HSE06 on r2SCAN geometries gives an In atom (bonded to 6 O; to 5 O without the defect; 3.49 Å from the defect) at interstitial H (charge -1; as a hydroxyl; nearest metals Zn at 2.3 Å, In at 2.5 Å, In at 2.6 Å, In at 2.6 Å and In at 2.8 Å) in amorphous In-Ga-Zn oxide (In:Ga:Zn = 4:1:1) (remark: such values missed their lab check, which had only other elements; a learned potential made the glass; it may ionize in a larger cell; metals trap two of the electrons, and in HSE06 such forms are almost never as stable as charge +1) a ¹¹⁵In quadrupole coupling C_Q (eQV_zz/h) of 286 MHz. r2SCAN+rVV10 gives (cyclopentadienyl)trimethoxohafnium adsorbed on a full inhibitor layer of bis(dimethylamino)dimethylsilane (bound by SiMe2(NMe2)2 → SiC4H12N* + C2H6N*; 1.3 per nm²), less one molecule per cell, on clean (110) facet of W (A = 1.48 nm² per cell) a nearest-neighbour distance from the molecule's C to surface W of 2.24 angstrom, a nearest-neighbour distance from the molecule's O to surface W of 2.10 angstrom, a nearest-neighbour distance from the molecule's Hf to surface W of 2.93 angstrom, a Δz of the precursor's Hf from the undisturbed layer's top heavy atom, positive above it of -1.2 angstrom and a total Bader charge of the adsorbed molecule of -1.13 e. harmonic transition-state theory on rev-vdW-DF2 gives hydrogen transfer from adsorbed CH₃C(CH₂)CH₃ to the N-terminated ε-TaN(10-11) surface to form adsorbed CH₃C(CH₂)CH₂ (remark: this method missed its lab check on barriers) a log10 k_fwd (s⁻¹) at 200 °C of 7.7, a log10 k_fwd (s⁻¹) at 300 °C of 8.6, a log10 k_fwd (s⁻¹) at 400 °C of 9.3, a log10 of the reverse rate constant in s⁻¹ at 300 °C, per site at unit coverages of 2.7 and a log10 of the reactive sticking probability at 300 °C of 0.0. HSE06 + Boltzmann transport with a constant relaxation time gives Zr₅AgPb₃ (P6₃/mcm, #193) (r²SCAN geometry) (remark: the same calculation in r2SCAN missed its lab check on Hall coefficients for a constant mean free path; the mean Hall coefficient's sign depends on the scattering that is assumed; so anisotropic that a polycrystal's value can lie far from the mean) a low-field Hall coefficient R_0 for H ∥ a at T = 295 K of -4.88 ×10⁻¹⁰ m³/C, a 295 K low-field ordinary Hall coefficient (B along c, electrons negative, holes positive) of 7.63 ×10⁻¹⁰ m³/C and a directional mean of the ordinary Hall coefficient for ω_cτ ≪ 1 at 295 K (R_H < 0 for electrons) of -0.706 ×10⁻¹⁰ m³/C.